First-principles data

Q: What does hybrid DFT (HSE06) give for HRb$_{2}$Sb [#107]?
A: The computed least direct gap is 1.97 eV and the computed band gap with spin-orbit coupling is 1.71 eV.

Task: estimate the DFT (r2SCAN) result for Cu6MnHfSb6F42 [R-3].
Answer: volume 15.2 Å³ per atom

Q: What does hybrid DFT (HSE06) give for CaO$_{5}$Si$_{2}$ [#14]?
A: The computed least direct gap is 6.84 eV.

Q: What does hybrid DFT (HSE06) give for VO(AsO$_{4}$)·2H$_{2}$O [#7]?
A: The computed least direct gap is 4.05 eV and the computed band gap with spin-orbit coupling is 3.96 eV.